DFT results

DFT (PBE) run on Bi4S3Te3 (Immm) finished: ΔE_f = 0.01 eV per atom
DFT (PBEsol) run on Mn3Ga (Pm-3n, cubic) finished: mean atomic volume = 11.1 Å^3/atom
rigid-ion Morse (force field) run on γ-Ca2SiO4 (Pnma), +2.4% biaxial strain in the (010) plane finished: total energy per atom referenced to zero strain = 7.445 meV atom⁻¹, direction-averaged in-plane stress σ_ip (positive for tension) = 3.506 GPa
DFT (PBEsol) run on TiNiSi2 (P4/mmm, tetragonal), +2% uniaxial strain along [001] finished: density of states within about 0.2 eV of the Fermi energy = 0.492 states/eV per atom, total energy per atom referenced to zero strain = 3.302 meV atom⁻¹, σ (uniaxial, tension positive) = 4.226 GPa
DFT (PBE) run on ordered Cd0.5Zn0.5PtF6 (P-1, triclinic), -4.5% biaxial strain in the (001) plane finished: d_max from Cd to its first coordination shell = 2.264 angstrom, strain along the (001) plane normal = 5.373 %
PET-MAD-S 1.6 (machine-learned potential) run on NbMoN2 (Cm, monoclinic) (remark: without LO-TO splitting) finished: maximum zone-center phonon frequency (no LO-TO splitting) = 571 1/cm
PBE+U run on Na2LiCr6O13 (C2/m, monoclinic) finished: largest single-site spin moment (m_max) = 2.690 Bohr magnetons
MACE-MPA-0 (machine-learned potential) run on Sr2RuNbO6 (P4/mcc, tetragonal) finished: mean atomic volume = 13.1 Å^3/atom
DFT-LDA run on HfSn3S2Se6 (P3m1, trigonal), +1.6% biaxial strain in the (0001) plane finished: mean atomic volume = 24.3 Å^3/atom
r2SCAN meta-GGA run on NaThCuS3 (Cmcm, orthorhombic) finished: ΔE_f = -1.62 eV per atom
DFT (PBEsol) run on NiSi2 (P-3m1, trigonal), on the lattice of NiAl2 (remark: doubtful) finished: Fermi velocity averaged over the Fermi surface = 7.855 10⁵ m/s
PET-OMat-S (machine-learned potential) run on ordered Mg0.5Cd0.5Sc2Al (R-3m, rhombohedral), -2% biaxial strain in the (10-10) plane finished: mean atomic volume = 20.3 Å^3/atom
DFT (PBEsol) run on InAl5As6 (P3m1, trigonal) (remark: without LO-TO splitting) finished: maximum zone-center phonon frequency (no LO-TO splitting) = 379 1/cm
DFT (PBE) run on Sn2SSe (R-3m) finished: arithmetic mean of the Voigt and Reuss shear moduli = 29.91 GPa, Hill-averaged Young's modulus = 75.03 GPa, second-order elastic constant C11 = 88.42 GPa, second-order elastic constant C12 = 26.38 GPa, second-order elastic constant C13 = 37.86 GPa, second-order elastic constant C33 = 76.50 GPa
DFT (PBEsol) run on Li8PbO6 (R-3, rhombohedral), +1.6% uniaxial strain along [0001], other dimensions held finished: total energy per atom referenced to zero strain = 0.860 meV atom⁻¹, σ (uniaxial, tension positive) = 2.501 GPa
MACE-MPA-0+D3(BJ) (machine-learned potential) run on ordered GaTe0.5Se0.5 (R3m, rhombohedral), -1% biaxial strain in the (0001) plane (remark: without LO-TO splitting) finished: maximum zone-center phonon frequency (no LO-TO splitting) = 269 1/cm
HSE06 hybrid DFT run on VMoSSe3 (P3m1, trigonal) finished: total magnetic moment per atom = 0.17 μB/atom
LAK run on 2H-SnS2 (P-3m1) (remark: doubtful: it includes the strain energy of another functional's geometry) finished: ΔE_f = -0.50 eV per atom; vs observed: formation enthalpy -40 kcal/mol (berndtite)
HSE06@PBE run on H2TeO3 (P1) finished: computed band-gap energy = 4.80 eV
DFT (PBEsol) run on wurtzite CdSe, +1% uniaxial strain along [0001] finished: avg. transverse strain ε_T = -0.315 %
PET-OMAD-S (machine-learned potential) run on ordered MgS0.25Se0.25Te0.5 (R3m, rhombohedral) finished: mean atomic volume = 28.6 Å^3/atom
DFT (PBE) run on Ti2MoIrSi4 (Pm, monoclinic), -3% biaxial strain in the (001) plane finished: d_max from Mo to its first coordination shell = 2.650 angstrom, strain along the (001) plane normal = 4.402 %
DFT (PBEsol) run on ordered SrZr0.5Ti0.5O3 (P4/mmm, tetragonal) finished: density = 5.245 g/cm3, average nearest-neighbor distance = 2.131 angstrom, a = 4.031 angstrom, unit-cell parameter c = 7.994 angstrom, mean distance between the zirconium site and the 6 closest atoms = 2.041 angstrom
MACE-MPA-0 (machine-learned potential) run on Si7C (C2/m, monoclinic) finished: mean atomic volume = 17.6 Å^3/atom